{"compound": "HfZrO4", "space_group": "Pmmn, No. 59", "system": "+2% biaxial (001) strain at constant perpendicular cell length", "method": "GGA-PBEsol", "strain-induced change in total energy [meV atom⁻¹]": 15.51, "average in-plane stress (tensile positive) [GPa]": 11.39}
{"compound": "In3AlSb2As2", "space_group": "C2, No. 5", "system": "under biaxial strain of +0.8% in the (100) plane", "method": "GGA-PBEsol", "strain-induced change in total energy [meV atom⁻¹]": 0.657, "average in-plane stress (tensile positive) [GPa]": 0.556}
{"compound": "MgCd3Se4", "space_group": "Amm2, No. 38", "system": "under uniaxial strain of -3% in the [100] direction", "method": "MACE-MPA-0+D3(BJ) (machine-learned potential)", "strain-induced change in total energy [meV atom⁻¹]": 3.080, "longitudinal stress in uniaxial tension (+) or compression (−) [GPa]": -1.182}
{"compound": "GeSiO4", "space_group": "P-421m", "system": "-1.2% biaxial strain in the (001) plane", "method": "PET-OMat-S (machine-learned potential)", "strain-induced change in total energy [meV atom⁻¹]": 3.064, "average in-plane stress (tensile positive) [GPa]": -4.805}
{"compound": "Si2GeSn", "space_group": "P3m1, No. 156", "system": "uniaxially strained by +1.5% along [0001], zero transverse strain", "method": "GFN1-xTB (tight binding)", "strain-induced change in total energy [meV atom⁻¹]": 2.365, "longitudinal stress in uniaxial tension (+) or compression (−) [GPa]": 1.977}
{"compound": "InCrV2O8", "space_group": "C2/m, No. 12", "system": "under biaxial strain of -2% in the (001) plane", "method": "PET-OMat-S (machine-learned potential)", "strain-induced change in total energy [meV atom⁻¹]": 5.984, "average in-plane stress (tensile positive) [GPa]": -3.600}
{"compound": "Ta2NbC3", "space_group": "P-6m2, No. 187", "system": "uniaxially strained by -3% along [0001], zero transverse strain", "method": "GGA-PBEsol", "remark": "doubtful: the k-mesh, or the interpolation on it, may be too coarse", "strain-induced change in total energy [meV atom⁻¹]": 27.08, "longitudinal stress in uniaxial tension (+) or compression (−) [GPa]": -24.54}
{"compound": "Hg2SnSe4", "space_group": "I-4", "system": "-3% biaxial strain in the (001) plane", "method": "MACE-MPA-0+D3(BJ) (machine-learned potential)", "strain-induced change in total energy [meV atom⁻¹]": 7.683, "average in-plane stress (tensile positive) [GPa]": -1.503}
{"compound": "Ba2SrTi3O9", "space_group": "Cmmm, No. 65", "system": "under biaxial strain of -0.5% in the (001) plane", "method": "GGA-PBEsol", "strain-induced change in total energy [meV atom⁻¹]": 0.782, "average in-plane stress (tensile positive) [GPa]": -1.873}
{"compound": "Ba3Sn2", "space_group": "P4_32_12, No. 96", "system": "uniaxially strained by -1.5% along [001], zero transverse strain", "method": "r²SCAN", "strain-induced change in total energy [meV atom⁻¹]": 1.963, "longitudinal stress in uniaxial tension (+) or compression (−) [GPa]": -0.897}
{"compound": "MgO", "system": "under biaxial strain of +1% in the (001) plane", "method": "CHGNet 0.3.0 (machine-learned potential)", "strain-induced change in total energy [meV atom⁻¹]": 1.435, "average in-plane stress (tensile positive) [GPa]": 2.354}
{"compound": "hexagonal diamond (C)", "system": "under biaxial strain of -3% in the (10-10) plane", "method": "PET-OMat-S (machine-learned potential)", "strain-induced change in total energy [meV atom⁻¹]": 41.96, "average in-plane stress (tensile positive) [GPa]": -41.32}
{"compound": "Ge5C3", "space_group": "P-43m, No. 215", "system": "under uniaxial strain of -2% in the [001] direction", "method": "PET-OMat-S (machine-learned potential)", "strain-induced change in total energy [meV atom⁻¹]": 3.029, "longitudinal stress in uniaxial tension (+) or compression (−) [GPa]": -3.385}
{"compound": "YZrCl2", "system": "sheet, +1.2% biaxial strain in its plane", "method": "PET-MAD-S 1.6 (machine-learned potential)", "strain-induced change in total energy [meV atom⁻¹]": 2.453, "average in-plane stress σ2D (+ tensile, − compressive) [N/m]": 1.150}
{"compound": "ZrTi2N3", "space_group": "I4/mmm", "system": "-1.5% uniaxial strain along [100]", "method": "MACE-MPA-0 (machine-learned potential)", "strain-induced change in total energy [meV atom⁻¹]": 2.475, "longitudinal stress in uniaxial tension (+) or compression (−) [GPa]": -4.988}
{"compound": "GaAlN2", "space_group": "P3m1", "system": "+1% biaxial strain in the (0001) plane", "method": "PBE+D3", "strain-induced change in total energy [meV atom⁻¹]": 2.857, "average in-plane stress (tensile positive) [GPa]": 4.215}
{"compound": "defect chalcopyrite CdAl2Se4", "system": "+2.4% biaxial (001) strain at constant perpendicular cell length", "method": "SevenNet-0 (machine-learned potential)", "strain-induced change in total energy [meV atom⁻¹]": 5.932, "average in-plane stress (tensile positive) [GPa]": 1.435}
{"compound": "Ga6NP5", "space_group": "C222, No. 21", "system": "+2.4% biaxial (001) strain at constant perpendicular cell length", "method": "PET-OMat-S (machine-learned potential)", "strain-induced change in total energy [meV atom⁻¹]": 12.34, "average in-plane stress (tensile positive) [GPa]": 4.120}
{"compound": "Ba2CuO2Cl", "space_group": "R-3m, No. 166", "system": "under biaxial strain of -2% in the (0001) plane", "method": "GGA-PBEsol", "strain-induced change in total energy [meV atom⁻¹]": 5.332, "average in-plane stress (tensile positive) [GPa]": -1.676}
{"compound": "high quartz (SiO2)", "system": "under uniaxial strain of +0.5% in the [1-100] direction", "method": "AM05", "strain-induced change in total energy [meV atom⁻¹]": 0.172, "longitudinal stress in uniaxial tension (+) or compression (−) [GPa]": 0.660}
{"compound": "Ta3W2C5", "space_group": "C2/m, No. 12", "system": "under biaxial strain of -3% in the (001) plane", "method": "PET-OMat-S (machine-learned potential)", "strain-induced change in total energy [meV atom⁻¹]": 35.57, "average in-plane stress (tensile positive) [GPa]": -19.36}
{"compound": "BaCaTi2O6", "space_group": "Amm2, No. 38", "system": "under biaxial strain of +2% in the (001) plane", "method": "rigid-ion Morse (force field)", "remark": "doubtful", "strain-induced change in total energy [meV atom⁻¹]": 10.18, "average in-plane stress (tensile positive) [GPa]": 6.518}
{"compound": "NiSi", "space_group": "Pmmn, No. 59", "system": "under biaxial strain of +2.4% in the (010) plane", "method": "SevenNet-0 (machine-learned potential)", "remark": "doubtful: it relaxed to a cell whose proportions differ from the given one's by over 8%", "strain-induced change in total energy [meV atom⁻¹]": 4.457, "average in-plane stress (tensile positive) [GPa]": 2.489}
{"compound": "AlBN2", "space_group": "Cm", "system": "+4.5% uniaxial strain along [010], other dimensions held", "method": "CHGNet 0.3.0 (machine-learned potential)", "strain-induced change in total energy [meV atom⁻¹]": 23.41, "longitudinal stress in uniaxial tension (+) or compression (−) [GPa]": 18.80}